DFT results

Crystal & Space group & Functional & Cell volume per atom [Å³ per atom] \\
\hline
Au10Ga2Al33N35 & P3m1 & DFT (r2SCAN) & 11.4 \\
ZnGeS3 & Cm & r2SCAN+D4 & 21.2 \\